Computed values

r2SCAN+rVV10 gives monoclinic Cu2TiTe3 (C2/m) (wavelength: 500, thickness: 10) a reflectance at 500 nm of 43 %, a plasmonic quality −ε1/ε2 at 500 nm of 0.00, a lightness L* of 71, a redness a* of 0.00, a yellowness b* of 0.0 and a chroma C* of 0.0.